crystal  symmetry  system  theory  result
BaNb6AgO9  #25  intermediate pair configuration  GGA-PBEsol  near-Fermi-level density of states (DOS, window half-width ≈ 0.4 eV) 0.312 states/eV per atom; pair interaction energy (negative = attractive) -0.120 eV
ZrTiIr  #12  hafnium dopant on a zirconium site, 1 in every 12 substituted  r²SCAN+SOC  near-Fermi-level density of states (DOS, window half-width ≈ 0.4 eV) 0.723 states/eV per atom